Formula	Space group	System	Theory	Remark	Result
Cd₃Zn₅O₈	Pm, #6	-	SevenNet-l3i5 (machine-learned potential)	-	volume 14.0 Å³ per atom
Al₂BAs₃	Imm2, #44	(010) surface plane, 22.8 Å film	DFT-LDA	-	calculated smallest direct gap 0.836 eV
LiNbO₃	Pm, #6	F_O center (2-fold site), 1 in 18	DFT-LDA	doubtful: it includes the strain energy of another functional's geometry	substitution energy -0.55 eV
RuFeSi	Cmcm, #63	(100) surface plane, 5.7 Å film	GGA-PBEsol	-	density of states within about 0.2 eV of the Fermi level 0.883 states/eV per atom; spin polarisation near the Fermi level -31.47 %; largest spin moment on one atom 2.573 μB
Ba₄PdZn₃	Pmm2, #25	In_Zn center (site 3 of 3), 1 in 12	GGA-PBEsol	-	density of states within about 0.4 eV of the Fermi level 0.855 states/eV per atom
NiVO4	C2/c	-	BLYP	doubtful: the gap is so narrow that the bands may be inverted	hole mass (harmonic mean over directions) 2.359 m_e
Tl2TiO3	Pnma	-	N12-SX	doubtful: the cells may differ in a second way, such as a distortion that only some of them made, so their differences needn't come from the stated change	calculated band gap 2.37 eV
RhAg₈	I4/mmm, #139	(110) surface plane, 12.0 Å film	GGA-PBEsol	-	density of states within about 0.2 eV of the Fermi level 0.407 states/eV per atom
GaAl₃N₂P₂	Cm, #8	(010) surface plane, 8.6 Å film	DFT-LDA	doubtful: it includes the strain energy of another functional's geometry	surface energy 0.58 J/m²
Ti₅Ni₃	P4/mmm, #123	Sc_Ti center (14-fold site), 1 in 20	r2SCAN meta-GGA	-	lattice constant a 2.997 Å; lattice constant c 12.82 Å; mean distance from the doped site to its 14 nearest neighbours 2.944 Å; change in volume per atom 1.125 %
IrCoNi₂Al₄	R3̄m, #166	Ru_Ir center, 1 in 4	GGA-PBEsol	-	density of states within about 0.4 eV of the Fermi level 0.534 states/eV per atom; spin polarisation near the Fermi level -4.67 %; net spin moment of the cell 2.645 μB; largest spin moment on one atom 0.504 μB
BaIrAs2	Cmcm	(001) surface, 9.0 Å film	PET-OMAD-S (machine-learned potential)	-	surface energy 0.67 J/m²